Q: What does revTPSS give for ZrTaAlC (zirconium tantalum aluminum carbide) [No. 186]?
A: The energy of formation is -0.70 eV/atom.

Task: estimate the SCAN result for Ga₃AlNAs₃ [No. 25] (remark: doubtful: it includes the strain energy of another functional's geometry).
Answer: energy of formation -0.36 eV/atom

Q: What does LDA give for BaHfAs2 [R-3m]?
A: The energy of formation is -1.09 eV/atom.

Task: estimate the WC result for Y₂SnS (yttrium tin sulfide) [No. 166].
Answer: energy of formation -1.44 eV/atom

Q: What does BEEF-vdW give for AgCaAsS₄ [No. 82]?
A: The energy of formation is -0.63 eV/atom.

Task: estimate the PBEsol result for Ti4SbN2S [P-6m2].
Answer: energy of formation -1.49 eV/atom

Task: estimate the PBEsol result for Mg₄Nb₂Pd₃Au₃ intermetallic [No. 139].
Answer: energy of formation -0.49 eV/atom

Q: What does r²SCAN give for CaMgGa₃ intermetallic [No. 119]?
A: The energy of formation is -0.44 eV/atom.

Task: estimate the r²SCAN result for Rh5Sn [Cmmm].
Answer: energy of formation -0.16 eV/atom

Q: What does PET-OMat-S (machine-learned potential) give for HfZr₃Ti₂N₆ (hafnium zirconium titanium nitride) [No. 164]?
A: The energy of formation is -1.77 eV/atom.

Task: estimate the r²SCAN result for PtSi₂ (platinum silicide) [No. 58].
Answer: energy of formation -0.42 eV/atom

Q: What does HSE06+D3(BJ) give for Bi₃SbS₄F₄ [No. 6]?
A: The energy of formation is -1.34 eV/atom.

Task: estimate the HSE06 result for CrCu₃ intermetallic [No. 221] (remark: not the ground state).
Answer: energy of formation 0.10 eV/atom

Task: estimate the r²SCAN result for SrCaBi₂B₂S₈ [No. 8].
Answer: energy of formation -1.04 eV/atom

Task: estimate the MACE-MPA-0 (machine-learned potential) result for ScMnFe₄ intermetallic [No. 216].
Answer: energy of formation -0.06 eV/atom

Q: What does MS-B86bl give for Cs₂ZnCl₃F₂ [No. 38]?
A: The energy of formation is -1.62 eV/atom.

Task: estimate the HSE06 result for Zn4SeS2Te [Cm].
Answer: energy of formation -0.80 eV/atom

Q: What does r²SCAN+D3(BJ)-ATM give for Ba₃Lu₄O₉ (barium lutetium oxide) [No. 155]?
A: The energy of formation is -3.53 eV/atom.

Q: What does rVV10 give for InGaSSe [No. 186]?
A: The energy of formation is -0.55 eV/atom.

Task: estimate the PET-MAD-S 1.6+D3(BJ) (machine-learned potential) result for ZnGa₂Se₂Te₂ [No. 1].
Answer: energy of formation -0.61 eV/atom

Q: What does LDA give for LiAsSe2 [R3m]?
A: The energy of formation is -0.52 eV/atom.

Task: estimate the LDA result for Ga₂SiTe [No. 122].
Answer: energy of formation -0.11 eV/atom

Task: estimate the r²SCAN result for Mg₃Sn₂Se₅ (magnesium tin selenide) [No. 166].
Answer: energy of formation -0.99 eV/atom

Task: estimate the r²SCAN result for Zr3MoSi2 [Cmmm].
Answer: energy of formation -0.53 eV/atom